Calculated properties

crystal; symmetry; system; method; remark; result
a regular O atom near the interface of amorphous Al2O3 on amorphous InGaZn4O7; -; 6.4 Å into the amorphous InGaZn4O7 from interface 1, total charge +1, reaction: O-H → H on another O, sought towards the channel's middle; DFT-r2SCAN; "one path at one site in one model; the products have a lower arrangement; not checked against measurements"; "activation energy of the reverse reaction 0.48 eV; energy difference between final and initial states, E_f − Ei 0.07 eV"
Zn-Ge co-doped wurtzite GaN with 4.17% Zn and 4.17% Ge on the cation sites; -; fully relaxed Ga44Zn2Ge2N48 supercell, one special quasi-random structure; DFT (LDA); not checked against measurements; "static dielectric constant perpendicular to c at fixed strain 9.84; c-axis static dielectric constant, strain-clamped 10.83"
aqueous cleavage of the Si-O bond of Si(OH)-O at a bridgehead of the cage Si(OSiH2O)3SiH (a cluster model of SiO2) by OH⁻; -; associative pathway, 3 additional explicit waters, etchant concentration 1 mol/L; ωB97M-V/SMD//B3LYP-D4; this method missed its lab check; "gas-phase ΔEel part of the activation Gibbs energy at 25 °C 57.6 kJ mol⁻¹; continuum solvation component of the Gibbs free energy barrier at 25 °C 10.3 kJ mol⁻¹; ZPE part of the Gibbs barrier (25 °C) -8.8 kJ mol⁻¹; ΔH‡_thermal (25 °C, excl. ZPE) -4.2 kJ mol⁻¹; entropic contribution (−TΔS‡) to the Gibbs free energy of activation at 25 °C 8.4 kJ mol⁻¹"
Cl on S's site in free-standing monolayer MoS2 (2H) under 2% biaxial compression; -; -; DFT-HSE06; "a lower bound, as the guest's own compounds aren't counted; not checked against measurements"; "energy of formation when neutral, molybdenum-rich, taking chlorine from Cl2 gas -0.05 eV; energy of formation when neutral, sulfur-rich, taking chlorine from Cl2 gas 1.39 eV"
N on O's site in amorphous In-Zn oxide (In:Zn = 2:1); -; mean over 4 sites with 4 In around the replaced O; DFT-HSE06; "a learned potential made the glass; not checked against measurements, and a related check on crystals missed"; ε(1+/1-) − Ev 1.86 eV
monoclinic gallium sesquioxide; -; point defect O_i, lowest-energy configuration for each charge state; DFT-HSE06; not checked against measurements; "relaxation volume ΔV_rel of the +1 charge state, Fermi energy at the valence band edge 9.4 Å^3; ΔV_rel (q = +1, EF = EC) 16.8 Å^3"
amorphous InGaZnO_x (In/Ga/Zn molar ratio 1/2/1); -; "O atom (bonded to 2 In and 1 Ga; 3.81 Å from the defect) (the higher in coupling of 2 such) at an O vacancy holding two H (charge 0; as two H on metals; the missing O was bonded to 3 In; nearest metals In at 2.1 Å, In at 2.1 Å, In at 2.1 Å, Ga at 3.2 Å and Zn at 3.7 Å)"; LAK on r2SCAN geometries; "such values missed their lab check; a learned potential made the glass"; C_Q(¹⁷O) 4.62 MHz
Cu; Fm-3m; cleavage through a sheet of V on Cu sites in the (111) plane, 4.52 V per nm² or 1 per 4 primitive cells of the plane, neutral cell, cut between atomic planes 2.06 Å apart; DFT-r2SCAN; -; "energy per unit area to pull the two half-crystals rigidly apart by 2.2 Å 2.987 J/m2; energy per unit area to pull the two halves far apart without relaxation 3.283 J/m2"